At the r2SCAN meta-GGA level, B in place of Si at the interface of SiO2 on Si(001), abrupt model (1.69×10¹⁴ per cm²) (remark: energies inside the insulator are largely the cost of charging the slab; an idealized interface; this method failed its lab check) shows an energy of an interstitial in bulk SiO2 relative to the main interface site of 2.59 eV and an energy change on moving the impurity from the main interface site to the O site in the bulk of SiO2 of 2.52 eV.
According to r2SCAN meta-GGA, antimony sitting on germanium or silicon sites where the SiO2 layer meets the underlying Si0.75Ge0.25(001) (2D concentration of 1.66×10¹⁴ atoms per cm²) (remark: energies inside the oxide are probably several eV too high; an idealized interface; this method failed its lab check) has an energy change on moving the impurity from the main interface site to the Ge site in the bulk of Si0.75Ge0.25 of -0.13 eV, an energy change on moving the impurity from the main interface site to the Si site in the bulk of Si0.75Ge0.25 of -0.08 eV, an energy at the Si site in the sixth atomic layer of Si0.75Ge0.25 relative to the main interface site of 0.00 eV, a site energy for Si-site substitution in the third atomic plane of Si0.75Ge0.25 (referenced to the main interfacial site) of 0.13 eV, a site energy for Ge-site substitution in the third atomic plane of Si0.75Ge0.25 (referenced to the main interfacial site) of 0.00 eV and an energy on the Si site in the first atomic layer of Si0.75Ge0.25 relative to the main interface site of 2.00 eV.
According to r2SCAN meta-GGA, substitutional S on the As site at the As-terminated Al(001)/GaAs(001) interface (2D concentration of 1.56×10¹⁴ atoms per cm²) (remark: an idealized interface; this method failed its lab check on Si and Ge) has an energy change on moving the impurity from the main interface site to the As site in the bulk of GaAs of 0.95 eV, an energy at the As site in the seventh atomic layer of GaAs relative to the main interface site of 0.77 eV, a site energy for As-site substitution in the third atomic plane of GaAs (referenced to the main interfacial site) of 0.37 eV and an energy on the As site in the first atomic layer of GaAs relative to the main interface site of 0.00 eV.
According to r2SCAN meta-GGA, Cl as an interstitial at the interface of NiSi2(110) on Si(110) (1.59×10¹⁴ per cm²) (remark: another sort of site lies lower; an idealized interface; this method failed its lab check) has an interstitial energy in the silicon interior with respect to the main interface site of 0.76 eV, an energy on the substitutional site in the first atomic layer of Si relative to the main interface site of -1.04 eV, an energy at an interstitial site in the interface with respect to the main interfacial site of 0.00 eV, an energy change on moving the impurity from the main interface site to the Si site in the bulk of NiSi2 of 1.07 eV and an energy of an interstitial in bulk NiSi2 relative to the main interface site of 3.52 eV.
At the r2SCAN meta-GGA level, N-for-Si substitution at the C49-TiSi2(021)//Si(110) interface (2D concentration of 1.19×10¹⁴ atoms per cm²) (remark: another sort of site lies lower; the contact is strongly strained; a lone dopant may differ; an idealized interface; this method failed its lab check) shows an energy at an interstitial site in the interface with respect to the main interfacial site of -0.83 eV, an interstitial site energy inside C49-TiSi2, referenced to the main interface site of 1.52 eV and an impurity energy on the silicon sublattice deep inside C49-TiSi2, measured from the main interface site of 1.94 eV.
At the r2SCAN meta-GGA level, N substituting for Ge or Si at the NiSi0.5Ge0.5(10-1)/Si0.5Ge0.5(111) interface (2D concentration of 1.88×10¹⁴ atoms per cm²) (remark: another sort of site lies lower; a nearly equal site gives another shift; an idealized interface; this method failed its lab check) shows an energy change on moving the impurity from the main interface site to the Si site in the bulk of Si0.5Ge0.5 of 1.77 eV, an energy change on moving the impurity from the main interface site to the Ge site in the bulk of Si0.5Ge0.5 of 1.89 eV, an energy of an interstitial in bulk Si0.5Ge0.5 relative to the main interface site of 1.06 eV, an energy at the Si site in the sixth atomic layer of Si0.5Ge0.5 relative to the main interface site of 1.73 eV, a site energy for Si-site substitution in the third atomic plane of Si0.5Ge0.5 (referenced to the main interfacial site) of 1.48 eV and an energy on the Ge site in the first atomic layer of Si0.5Ge0.5 relative to the main interface site of 0.06 eV.
At the HSE06 hybrid DFT level, N-doped Ti5Si3(0001)/Si(111) interface (N on Si site) (2D concentration of 1.95×10¹⁴ atoms per cm²) (remark: another sort of site lies lower; the contact is strongly strained; a lone dopant may differ; an idealized interface; the same calculation in r2SCAN failed its lab check) shows an energy on the substitutional site in the interior of Si relative to the main interface site of 4.18 eV, an E(Si site, 3rd atomic layer of Si) − E(main interface site) of 3.41 eV, an E(Si site, 2nd Ti5Si3 atomic layer) − E(main interface site) of 0.00 eV, an energy at an interstitial site in the interface with respect to the main interfacial site of -0.98 eV and an energy change on moving the impurity from the main interface site to the Si site in the bulk of Ti5Si3 of 4.00 eV.
According to r2SCAN meta-GGA, Bi in place of Ge or Si at the interface of Si0.5Ge0.5 on Ge(001) (1.55×10¹⁴ per cm²) (remark: the alloy is an ordered stand-in) has an E(Ge site, 2nd Si0.5Ge0.5 atomic layer) − E(main interface site) of 0.01 eV, an energy change on moving the impurity from the main interface site to the Si site in the bulk of Si0.5Ge0.5 of 0.03 eV and an energy change on moving the impurity from the main interface site to the Ge site in the bulk of Si0.5Ge0.5 of -0.03 eV.
At the r2SCAN meta-GGA level, tin sitting on aluminum or gallium sites where the AlAs layer meets the underlying GaAs(001) (2D concentration of 1.56×10¹⁴ atoms per cm²) shows an energy change on moving the impurity from the main interface site to the Ga site in the bulk of GaAs of 0.04 eV, an E(Ga site, 8th atomic layer of GaAs) − E(main interface site) of 0.05 eV, a relative energy E_rel at the gallium site in the 4th atomic plane of GaAs (main interface site as reference) of 0.08 eV, an E(Ga site, 2nd GaAs atomic layer) − E(main interface site) of 0.04 eV, an energy on the Al site in the first atomic layer of AlAs relative to the main interface site of 0.00 eV and an energy change on moving the impurity from the main interface site to the Al site in the bulk of AlAs of -0.02 eV.
At the r2SCAN meta-GGA level, bismuth sitting on arsenic or phosphorus sites where the In0.5Ga0.5P layer meets the underlying GaAs(001) (2D concentration of 1.56×10¹⁴ atoms per cm²) shows an energy change on moving the impurity from the main interface site to the As site in the bulk of GaAs of 0.00 eV, an energy at the As site in the seventh atomic layer of GaAs relative to the main interface site of 0.00 eV, a site energy for As-site substitution in the third atomic plane of GaAs (referenced to the main interfacial site) of 0.00 eV, an energy on the As site in the first atomic layer of GaAs relative to the main interface site of 0.06 eV, an E(P site, 2nd In0.5Ga0.5P atomic layer) − E(main interface site) of 0.11 eV and an energy change on moving the impurity from the main interface site to the P site in the bulk of In0.5Ga0.5P of 0.14 eV.
At the HSE06 hybrid DFT level, oxygen occupying the nitrogen site at the boundary between the Al0.25Ga0.75N layer and the underlying GaN(0001) (2D concentration of 2.85×10¹⁴ atoms per cm²) shows an energy change on moving the impurity from the main interface site to the N site in the bulk of GaN of -0.02 eV, a relative energy E_rel at the nitrogen site in the 4th atomic plane of GaN (main interface site as reference) of 0.00 eV, an E(N site, 2nd GaN atomic layer) − E(main interface site) of 0.01 eV and an energy change on moving the impurity from the main interface site to the N site in the bulk of Al0.25Ga0.75N of -0.01 eV.
According to r2SCAN meta-GGA, Se-for-Si substitution at the C49-TiSi2(010)//Si(001) interface (2D concentration of 1.69×10¹⁴ atoms per cm²) (remark: the contact is strongly strained; a lone dopant may differ; an idealized interface; this method failed its lab check) has an energy on the substitutional site in the interior of Si relative to the main interface site of 2.84 eV, an energy at the substitutional site in the sixth Si atomic layer relative to the main interface site of 2.73 eV, an E(Si site, 3rd atomic layer of Si) − E(main interface site) of 1.87 eV, an energy on the substitutional site in the first atomic layer of Si relative to the main interface site of 1.11 eV, a ΔE (Si-substitutional, 1st atomic layer of C49-TiSi2, vs. main interface site) of 0.00 eV and an impurity energy on the silicon sublattice deep inside C49-TiSi2, measured from the main interface site of 2.66 eV.
At the HSE06 hybrid DFT level, H_i at the Si0.5Ge0.5/Si(001) heterointerface (2D concentration of 1.69×10¹⁴ atoms per cm²) (remark: the alloy is an ordered stand-in) shows an interstitial energy in the silicon interior with respect to the main interface site of 0.00 eV, an energy at an interstitial site in the interface with respect to the main interfacial site of 0.00 eV and an energy of an interstitial in bulk Si0.5Ge0.5 relative to the main interface site of 0.10 eV.
According to HSE06 hybrid DFT, Ge-doped Er3Si5(11-21)/Si(001) interface (Ge on Si site) (2D concentration of 1.69×10¹⁴ atoms per cm²) (remark: an idealized interface; the same calculation in r2SCAN failed its lab check) has an energy on the substitutional site in the interior of Si relative to the main interface site of 0.24 eV, an E(Si site, 3rd atomic layer of Si) − E(main interface site) of 0.21 eV, an energy on the substitutional site in the first atomic layer of Si relative to the main interface site of 0.01 eV, a site energy for Si-site substitution in the third atomic plane of Er3Si5 (referenced to the main interfacial site) of 0.00 eV and an energy change on moving the impurity from the main interface site to the Si site in the bulk of Er3Si5 of 0.19 eV.
At the HSE06 hybrid DFT level, Si_Ge at the GeO2/Ge(111) heterointerface (2D concentration of 1.79×10¹⁴ atoms per cm²) (remark: energies inside the oxide are probably several eV too high; an idealized interface; this method failed its lab check) shows an energy on the substitutional site in the interior of Ge relative to the main interface site of 3.70 eV, a relative defect energy of X_Ge in the interface, referred to the main interface site of 0.00 eV and an energy change on moving the impurity from the main interface site to the Ge site in the bulk of GeO2 of 0.03 eV.
At the HSE06 hybrid DFT level, N-for-Si substitution at the Al/Si interface, Al(001) on Si(001) (2D concentration of 1.69×10¹⁴ atoms per cm²) (remark: another sort of site lies lower; the contact is strongly strained; a lone dopant may differ; an idealized interface; the same calculation in r2SCAN failed its lab check) shows an energy on the substitutional site in the interior of Si relative to the main interface site of 2.56 eV, an E(Si site, 3rd atomic layer of Si) − E(main interface site) of 1.65 eV, an energy on the substitutional site in the first atomic layer of Si relative to the main interface site of 0.00 eV and an energy at an interstitial site in the interface with respect to the main interfacial site of -0.14 eV.